Computed values

We ran r2SCAN on HSE06 geometries on the (In_Ga–V_Ga) defect complex in GaN (charge -1, spin 1, about Cs symmetry, nucleus: Ga with 4 N at 1.92 to 1.95 Å, 1.92 Å from the atom with the most spin, mean of 2 alike) (remark: the isotropic part lacks core polarization; in a test radical the isotropic part was over 25% off the all-electron value) and found that its A_iso(⁶⁹Ga) is -51.2 MHz and its Ga-69 dipolar hyperfine constant A_dip (A∥ = A_iso + 2A_dip) is 0.55 MHz.